Computed values

Formula, System, Theory, Remark, Thermodynamically stable charge state for all Fermi levels in the gap of amorphous InGaZnO4 [e]
defect complex of W_Ga and F near the interface of amorphous Al2O3 on amorphous InGaZnO4, "depth in a-InGaZnO4 = 0.5 Å, relative to interface 1", TASK, one site in one model; shallow levels aren't counted; includes a wider rearrangement of the stack, 2
Al_Ga near the interface of an a-SiO2 layer on a-InGaZnO4 (model #2), "depth in a-InGaZnO4 = 2.3 Å, relative to interface 1", HSE, one site in one model; shallow levels aren't counted, 0.00
O vacancy with 2 added H atoms near the amorphous HfO2/amorphous InGaZnO4 interface, "depth in a-InGaZnO4 = 2.4 Å, relative to interface 1", HSE, one site in one model; shallow levels aren't counted; the passivant doesn't stay bonded at the defect; includes a wider rearrangement of the stack, 4